| Crystal | Space group | Method | V/N [A^3/atom] |
|---|---|---|---|
| SrSc<sub>2</sub>IrO<sub>6</sub> | Pmc2<sub>1</sub> | DFT (r2SCAN) | 12 |